First-principles data

At the r2SCAN meta-GGA level, GaAs in F-43m (pure shear stress on the (001) plane in the [110] direction) (remark: not checked against measurements) shows an engineering shear strain γ at the ideal shear strength of 28 %.
According to DFT (PBEsol), TaAl3 in I4/mmm (D022 structure, in shear on (010) along [100], other stresses relaxed) (remark: not checked against measurements) has an engineering shear strain γ at the ideal shear strength of 24.5 %.